Computed values

Within MACE-MPA-0 (machine-learned potential), PbSi3C4 (P3m1) (+0.75% uniaxial strain along [11-20]) is found to have an energy relative to the unstrained cell of 0.614 meV/atom and a uniaxial stress, positive in tension of 2.103 GPa.

Ni3Cu4 (C2/m) (+1.5% uniaxial strain along [010]) was studied in PBEsol, where its longest distance from Ni to its first shell of neighbours equals 2.525 Å and its mean transverse strain equals -0.496 %.

Within rSCAN, R-phase FeBiO<sub>3</sub> is found to have a calculated smallest direct gap of 1.829 eV.

Within WC, a 2D form of PbO is found to have a hole mass (harmonic mean over directions) of 1.603 m_e.

Within MS2, PtRuZrSi<sub>2</sub> (#119) is found to have a volume of 15 Å³ per atom.

CdSnO<sub>2</sub> (#99) was studied in r²SCAN+rVV10, where its density equals 6.589 g/cm³, its mean distance to the nearest neighbour equals 2.178 Å, its lattice constant a equals 3.872 Å, its lattice constant c equals 4.423 Å and its mean distance from the Cd site to its 4 nearest neighbours equals 2.221 Å.

TiSi (Cmmm) (+1.5% uniaxial strain along [001], other dimensions held) was studied in PBE, where its mean distance to the nearest neighbour equals 2.653 Å, its shortest distance from Si to its first shell of neighbours equals 2.653 Å and its longest distance from Si to its first shell of neighbours equals 2.859 Å.

Within PBE+D2, a 2D form of InS (+1.6% uniaxial strain in its plane, at right angles to a shortest lattice vector, other dimensions held) is found to have a mean electron effective mass of 0.24 electron masses.

Within PET-MAD-S 1.6 (machine-learned potential), WNb<sub>5</sub>C<sub>3</sub>B<sub>3</sub> (#156) (at 7.5 GPa) is found to have a volume of 11 Å³ per atom.

Zn<sub>3</sub>Cd<sub>2</sub>Mg<sub>2</sub>Se<sub>7</sub> (#160) was studied in SevenNet-0+D3(BJ) (machine-learned potential), where its volume equals 25 Å³ per atom.

Within LDA, ordered Mg<sub>0.5</sub>Zn<sub>0.5</sub>Te (#166) (remark: doubtful) is found to have a density of states within about 0.2 eV of the Fermi level of 0.262 states/eV per atom.

CuRuNb<sub>2</sub> (#123) was studied in PBEsol, where its density of states within about 0.2 eV of the Fermi level equals 0.811 states/eV per atom and its mean Fermi velocity equals 3.243 10⁵ m/s.